Compound & Symmetry & Method & Remark & Minimum optical phonon frequency ω_min at the Γ point (imaginary modes negative) [cm-1] \\
\hline
ordered BiTe0.5S0.5 & R3m & r2SCAN meta-GGA & - & -84.82 \\
Ca2Cu2Sn & Cmmm & PET-OMat-S (machine-learned potential) & doubtful: it relaxed to a cell whose proportions differ from the given one's by over 8% & 84.66 \\